Simulation summary

| Compound | Space group | System | Theory | Result |
|---|---|---|---|---|
| PdPtAgAu | #160 | - | r2SCAN | plasma frequency ωp 5.86 eV; root-mean-square Fermi velocity 5.93 ×10⁵ m/s; ρλ 9.19 ×10⁻¹⁶ Ω m²; lowest free-carrier plasma energy 4.69 eV; ħω_p (max) 6.37 eV; ρ0λ along the best axis 7.29 ×10⁻¹⁶ Ω m² |
| Zr2In3 | P4/m | - | r2SCAN | absorption cross section per particle volume (C_abs/V) for a small sphere immersed in water, 400 to 700 nm 12 μm²/μm³; absorption cross section per particle volume (C_abs/V) for a small sphere immersed in water, 700 to 1350 nm 5.1 μm²/μm³ |
| Y₄PTe₂S | #10 | - | r²SCAN+rVV10 | free-carrier plasma energy without interband screening 3.40 eV; lowest unscreened intraband plasma energy over electric-field directions 2.28 eV; first (lowest) plasmon energy 16.56 eV; solar absorptance of an opaque sample 55 %; visible light transmittance of a 10 nm film 49 %; spectral width of the hyperbolic regime 0.77 eV |
| SrCaH4 | Pnma | - | r²SCAN shifted to the HSE06 gap | index of refraction along a at a wavelength of 589 nm 2.01; nb(589 nm) 1.97; refractive index nc at 589 nm 2.00 |
| Ni₅In₃Sn₂ | #63 | - | r2SCAN | atomic volume 16 Å³/atom |
| K₅NaI₆ | #12 | - | r²SCAN+rVV10 shifted to the HSE06 gap | long-wavelength index of refraction 1.74; high-frequency dielectric constant 3.04; refractive index at 589 nm 1.78; birefringence Δn at long wavelengths 0.000; birefringence at a wavelength of 589 nm 0.000; Abbe number 27 |
| K2TiSe3 | C2/c | - | r²SCAN+rVV10 | principal component of the electric field gradient at the potassium site 1.68 ×10²¹ V/m²; K quadrupolar asymmetry parameter ηQ 0.36; absolute value of eQV_zz/h at the potassium nucleus 2.45 MHz; highest K NQR frequency 1.25 MHz; principal component of the electric field gradient at the titanium site -1.06 ×10²¹ V/m²; Ti quadrupolar asymmetry parameter ηQ 0.75 |
| Ti2CSe | P63/mmc | - | r2SCAN | interband part of Im ε(ω) at a photon energy of 0.5 eV 58; interband part of Im ε(ω) at a photon energy of 0.75 eV 46; interband part of Im ε(ω) at a photon energy of 1 eV 37; interband part of Im ε(ω) at a photon energy of 1.25 eV 28; interband part of Im ε(ω) at a photon energy of 1.5 eV 17; interband part of Im ε(ω) at a photon energy of 2 eV 13 |
| Cs₄BaSn₃Se₉ | #146 | - | r²SCAN+rVV10 | Bader partial charge averaged over Cs sites 0.80 e; Bader partial charge averaged over Ba sites 1.47 e; Bader partial charge averaged over Sn sites 1.25 e; Bader partial charge averaged over Se sites -0.94 e |
| PmHTe | #187 | - | r2SCAN | dNN(Pm–H) 2.37 angstrom; dNN(Pm–Te) 3.21 angstrom |
| MgAuZn4 | F-43m | - | r2SCAN | lightness in the CIE L*a*b* color space 88; a* (CIELAB colour) 0.00; yellowness (b*) -3; chroma in the CIE L*a*b* colour space 3 |
| HfV₂F₈ | #12 | - | r²SCAN+U | site-averaged V spin moment (incl. induced contributions) 3 Bohr magnetons |
| La₃Cu₂Sn₄ | #12 | Mössbauer hyperfine parameters of 119Sn | r2SCAN | site-averaged isomer shift δIS (CaSnO₃ or SnO₂ reference) 1.89 mm/s |
| chalcopyrite ZnSiSb₂ | - | - | r²SCAN + SOC | ΔSO 0.62 eV; spin-splitting energy ΔE (VB) 0.00 meV; linear spin-splitting coefficient for holes 0.28 eV Å; spin splitting ΔCB 29 meV; linear spin-splitting coefficient of the conduction band 0.96 eV Å |
| NaLiNi(PO₄)F | #14 | - | r²SCAN+U | me* at 3° from the ab-plane normal 37 m_0 |
| RbLiSO4 | P21/c | - | r2SCAN | principal component of the electric field gradient at the rubidium site -2.53 ×10²¹ V/m²; Rb quadrupolar asymmetry parameter ηQ 0.77; absolute value of eQV_zz/h at the rubidium nucleus 8.16 MHz; highest Rb NQR frequency 4.46 MHz; principal component of the electric field gradient at the lithium site 0.052 ×10²¹ V/m²; Li quadrupolar asymmetry parameter ηQ 0.40 |